DFT results

magnesium germanide Mg₅Ge in R32, (101̄0) face, 6.3 Å thick film
functional: PBE
average nearest-neighbor distance: 2.814 angstrom
z_max − z_min of the slab's atomic positions: 5.351 angstrom
shortest interatomic contact: 2.706 angstrom

WTiO4 in Pmn21, (100) surface, 8.5 Å film
functional: r2SCAN
average nearest-neighbor distance: 1.884 angstrom
z_max − z_min of the slab's atomic positions: 7.523 angstrom
shortest interatomic contact: 1.795 angstrom

Ag-In compound Ag₂In in R3m, (112̄0) face, 6.1 Å thick film
functional: LDA
average nearest-neighbor distance: 2.730 angstrom
z_max − z_min of the slab's atomic positions: 4.888 angstrom
shortest interatomic contact: 2.699 angstrom

HfZrSe2Te2 in P2/m, sheet, 1 layer
functional: PBE+D3(BJ)
average nearest-neighbor distance: 2.747 angstrom
height difference Δz between the highest and lowest atoms: 3.779 angstrom
lattice parameter along the a axis: 3.760 angstrom
lattice constant b: 6.635 angstrom

ordered GeS₀.₅Se₀.₅ in Pmc2₁, sheet, 3 layers thick
functional: rev-vdW-DF2
average nearest-neighbor distance: 2.485 angstrom
height difference Δz between the highest and lowest atoms: 13.40 angstrom
average layer spacing d_avg: 5.386 angstrom

Ru-Co compound RuCo₆ in C2/m, (001) face, 16.4 Å thick film
functional: PBEsol
average nearest-neighbor distance: 2.417 angstrom
z_max − z_min of the slab's atomic positions: 15.46 angstrom
shortest interatomic contact: 2.374 angstrom

1T-CrTe₂, sheet, 4 layers thick
functional: rev-vdW-DF2
average nearest-neighbor distance: 2.684 angstrom
height difference Δz between the highest and lowest atoms: 21.54 angstrom
average layer spacing d_avg: 6.119 angstrom

TiSn2Se6 in C2/m, sheet, 1 layer
functional: PBE+D3(BJ)
average nearest-neighbor distance: 2.635 angstrom
height difference Δz between the highest and lowest atoms: 3.253 angstrom
lattice parameter along the a axis: 3.683 angstrom
lattice constant b: 19.76 angstrom

hexagonal close-packed Ru, (101̄0) face, 11.8 Å thick film
functional: PBE
average nearest-neighbor distance: 2.638 angstrom
z_max − z_min of the slab's atomic positions: 9.996 angstrom
shortest interatomic contact: 2.622 angstrom

gupeiite (Fe₃Si), (110) face, 3.9 Å thick film
functional: PBEsol
average nearest-neighbor distance: 2.384 angstrom
z_max − z_min of the slab's atomic positions: 2.225 angstrom
shortest interatomic contact: 2.381 angstrom

hafnium zirconium vanadium selenide HfZr₂VSe₈ in C2/m, sheet, 1 layer thick
functional: PBE+D3(BJ)
average nearest-neighbor distance: 2.599 angstrom
height difference Δz between the highest and lowest atoms: 3.273 angstrom
lattice parameter along the a axis: 6.298 angstrom
lattice constant b: 7.291 angstrom

zinc tin oxide ZnSnO₃ in C2/m, (100) face, 19.0 Å thick film
functional: PBE
average nearest-neighbor distance: 1.986 angstrom
z_max − z_min of the slab's atomic positions: 17.01 angstrom
shortest interatomic contact: 1.927 angstrom